DFT results

compound, symmetry, system, functional, remark, surface energy σ [J/m^2]
RhCo₃, P6₃/mmc, "(0001) slab, 8.1 Å film", MS-PBEl, doubtful: it includes the strain energy of another functional's geometry, 2.03
TaV₅C₄, C2/m, "(100) slab, 6.1 Å film", WC, doubtful: it includes the strain energy of another functional's geometry, 2.69
ZrNiSi, I4/mmm, "(001) slab, 19.4 Å film", vdW-DF-C09, doubtful: it includes the strain energy of another functional's geometry, 2.27
Pb₂SSe, I4₁/amd, "(110) slab, 4.2 Å film", HISS+SOC, doubtful: it includes the strain energy of another functional's geometry, 0.15
TaNbMoP₃, Cm, "(010) slab, 8.2 Å film", AM05, doubtful: it includes the strain energy of another functional's geometry, 2.72
Ta3Mo4, R-3m, "(0001) surface, 13.0 Å film", N12, doubtful: it includes the strain energy of another functional's geometry, 3.73
PtGe2, Pnnm, "(110) surface, 8.5 Å film", HSE06, doubtful: it includes the strain energy of another functional's geometry, 1.03
Sc₅MnCu₄, P4/mmm, "(110) slab, 9.0 Å film", BEEF-vdW, doubtful: it includes the strain energy of another functional's geometry, 1.26
Pd₂Ni₆N, Fm-3m, "(111) slab, 16.9 Å film", LDA, doubtful: it includes the strain energy of another functional's geometry, 2.22
Mn₂FePtNi₂, P4mm, "(110) slab, 7.7 Å film", HSE06, doubtful: it includes the strain energy of another functional's geometry, 1.75
Au8AgIn2, Immm, "(001) surface, 5.9 Å film", PBEsol, -, 1.02
AgAl₅, P-3m1, "(10-10) slab, 5.0 Å film", PET-OMAD-S (machine-learned potential), -, 0.93
W3Ag, Immm, "(010) surface, 8.8 Å film", PBEsol, -, 2.72
TiZn, P4/mmm, "(101) slab, 13.5 Å film", HSE06, doubtful: it includes the strain energy of another functional's geometry, 1.99
Pt₂ZnSi₂, C2/m, "(110) slab, 16.5 Å film", PBEsol, -, 1.49
Sr₂CaAu, Pnma, "(010) slab, 15.5 Å film", PET-OMAD-S (machine-learned potential), -, 0.33